{"compound": "Er6CoBr10", "space_group": "P-1", "method": "r2SCAN+rVV10", "density [g/cm³]": 6.22, "energy above competing phases [meV/atom]": 0}
{"compound": "Fe13Ni3", "space_group": "Amm2", "method": "r2SCAN meta-GGA", "density [g/cm³]": 8.07, "energy above competing phases [meV/atom]": 15, "cohesive energy [eV/atom]": 4.70, "states at Fermi level [per eV per atom]": 0.67}
{"compound": "orthorhombic Fe1 K4 Te3", "space_group": "No. 36", "method": "r2SCAN meta-GGA", "density [g/cm³]": 3.41, "energy above competing phases [meV/atom]": 86, "cohesive energy [eV/atom]": 2.77}
{"compound": "triclinic Cr1 O7 Si1 Te1", "space_group": "No. 1", "method": "r2SCAN+rVV10", "density [g/cm³]": 4.47, "energy above competing phases [meV/atom]": 46, "cohesive energy [eV/atom]": 5.06, "states at Fermi level [per eV per atom]": 0.05}